{"formula": "HfRu2Si", "sg": "#225", "xc": "PBEsol+DMFT", "largest lasting moment of a d shell in the paramagnet [μB]": 0.062, "largest instantaneous moment of a d shell [μB]": 1.425}
{"formula": "CoPt3", "sg": "#12", "case": "+3.6% (001) biaxial strain", "xc": "PBEsol+DMFT", "largest lasting moment of a d shell in the paramagnet [μB]": 1.831, "largest instantaneous moment of a d shell [μB]": 1.999}
{"formula": "NbMnIrNi", "sg": "#47", "xc": "PBEsol+DMFT", "largest lasting moment of a d shell in the paramagnet [μB]": 2.381, "largest instantaneous moment of a d shell [μB]": 2.922}
{"formula": "V2NiPd5", "sg": "I4/mmm", "xc": "PBEsol+DMFT", "largest lasting moment of a d shell in the paramagnet [μB]": 1.694, "largest instantaneous moment of a d shell [μB]": 2.432, "mass enhancement of the quasiparticles": 2.574}
{"formula": "Ni3Al2Bi", "sg": "#187", "xc": "PBEsol+DMFT", "largest lasting moment of a d shell in the paramagnet [μB]": 0.053, "largest instantaneous moment of a d shell [μB]": 0.956, "mass enhancement of the quasiparticles": 1.218}
{"formula": "Pd2AuIn", "sg": "P4/mmm", "xc": "PBEsol+DMFT", "largest lasting moment of a d shell in the paramagnet [μB]": 0.000, "largest instantaneous moment of a d shell [μB]": 0.666, "mass enhancement of the quasiparticles": 1.013}
{"formula": "CoBi2O6", "sg": "#162", "case": "uniaxial strain ∥ [0001]: +2.4%", "xc": "PBEsol+DMFT", "largest lasting moment of a d shell in the paramagnet [μB]": 2.834, "largest instantaneous moment of a d shell [μB]": 2.873}
{"formula": "fluorite-type cobalt disilicide", "sg": "#225", "xc": "PBEsol+DMFT", "largest lasting moment of a d shell in the paramagnet [μB]": 0.012, "largest instantaneous moment of a d shell [μB]": 1.274, "mass enhancement of the quasiparticles": 1.107}
{"formula": "Mo3Rh2Co", "sg": "P-6m2", "xc": "PBEsol+DMFT", "largest lasting moment of a d shell in the paramagnet [μB]": 0.396, "largest instantaneous moment of a d shell [μB]": 1.782, "mass enhancement of the quasiparticles": 1.355}
{"formula": "niobium gallium carbide", "sg": "#160", "xc": "PBEsol+DMFT", "largest lasting moment of a d shell in the paramagnet [μB]": 0.095, "largest instantaneous moment of a d shell [μB]": 1.694, "mass enhancement of the quasiparticles": 1.078}
{"formula": "La4Fe2Zn2BC", "sg": "#139", "xc": "PBEsol+DMFT", "largest lasting moment of a d shell in the paramagnet [μB]": 0.804, "largest instantaneous moment of a d shell [μB]": 1.950, "mass enhancement of the quasiparticles": 1.538}
{"formula": "C54 TiGe2", "sg": "Fddd", "case": "+1% biaxial strain in the (001) plane, other dimensions held", "xc": "PBEsol+DMFT", "largest lasting moment of a d shell in the paramagnet [μB]": 0.102, "largest instantaneous moment of a d shell [μB]": 1.638, "mass enhancement of the quasiparticles": 1.117}
{"formula": "iron(III) tantalate", "sg": "#119", "case": "-3.6% (001) biaxial strain, out-of-plane dimension fixed", "xc": "PBEsol+DMFT", "largest lasting moment of a d shell in the paramagnet [μB]": 4.655, "largest instantaneous moment of a d shell [μB]": 4.687}
{"formula": "Mo2CuAl", "sg": "P4/mmm", "xc": "PBEsol+DMFT", "largest lasting moment of a d shell in the paramagnet [μB]": 0.091, "largest instantaneous moment of a d shell [μB]": 1.739, "mass enhancement of the quasiparticles": 1.108}
{"formula": "YFeSi", "sg": "#129", "xc": "PBEsol+DMFT", "largest lasting moment of a d shell in the paramagnet [μB]": 0.255, "largest instantaneous moment of a d shell [μB]": 1.694, "mass enhancement of the quasiparticles": 1.241}
{"formula": "Ni2Ir", "sg": "#187", "xc": "PBEsol+DMFT", "largest lasting moment of a d shell in the paramagnet [μB]": 0.335, "largest instantaneous moment of a d shell [μB]": 1.051, "mass enhancement of the quasiparticles": 1.761}
{"formula": "TiPt5P", "sg": "#123", "case": "shear strain of +2.25% between the [110] and [001] directions", "xc": "PBEsol+DMFT", "largest lasting moment of a d shell in the paramagnet [μB]": 0.212, "largest instantaneous moment of a d shell [μB]": 1.562, "mass enhancement of the quasiparticles": 1.108}
{"formula": "CaRu2GeAs", "sg": "#107", "xc": "PBEsol+DMFT", "largest lasting moment of a d shell in the paramagnet [μB]": 0.083, "largest instantaneous moment of a d shell [μB]": 1.431, "mass enhancement of the quasiparticles": 1.124}
{"formula": "ScTiMn4", "sg": "#216", "case": "-2% (111) biaxial strain", "xc": "PBEsol+DMFT", "largest lasting moment of a d shell in the paramagnet [μB]": 0.697, "largest instantaneous moment of a d shell [μB]": 2.129, "mass enhancement of the quasiparticles": 1.591}
{"formula": "Ti4CO", "sg": "#10", "xc": "PBEsol+DMFT", "largest lasting moment of a d shell in the paramagnet [μB]": 0.141, "largest instantaneous moment of a d shell [μB]": 1.577, "mass enhancement of the quasiparticles": 1.187}
{"formula": "diniobium carbide", "sg": "#164", "xc": "PBEsol+DMFT", "largest lasting moment of a d shell in the paramagnet [μB]": 0.048, "largest instantaneous moment of a d shell [μB]": 1.683, "mass enhancement of the quasiparticles": 1.078}
{"formula": "BaMn2Bi2", "sg": "#139", "case": "under 0.5 GPa", "xc": "PBEsol+DMFT", "largest lasting moment of a d shell in the paramagnet [μB]": 4.709, "largest instantaneous moment of a d shell [μB]": 4.743}
{"formula": "VMoN", "sg": "#157", "xc": "PBEsol+DMFT", "largest lasting moment of a d shell in the paramagnet [μB]": 0.251, "largest instantaneous moment of a d shell [μB]": 1.813, "mass enhancement of the quasiparticles": 1.260}
{"formula": "TaTiSi", "sg": "Cmcm", "xc": "PBEsol+DMFT", "largest lasting moment of a d shell in the paramagnet [μB]": 0.190, "largest instantaneous moment of a d shell [μB]": 1.614, "mass enhancement of the quasiparticles": 1.119}